Calculated properties

amine-functionalized monoclinic HfO₂(001) bearing 3.8 bridging NH₂ and 3.8 bridging OH groups per square nanometer, surface Hf atom (bonded to 5 O and N, and to O of the adsorbate; 1.3 Å below the adsorbate-free surface's top heavy atom) beside reacted W(CO)6 (turned into C6H2NO6W (with NH2 from the slab, on Hf)), surface coverage 0.95 nm⁻² by r2SCAN ΔSCF on r2SCAN+rVV10 geometries (remark: its lab check passed, but had no case like this; the surface is metastable, as it has a lower form; its calibration, in a metal, may not carry over; other products may be lower; less sure for a transition metal in a compound) => core-level Hf 4f7/2 binding energy (from the vacuum level of the adsorbate-free surface, calibrated to one measured line) 20.64 eV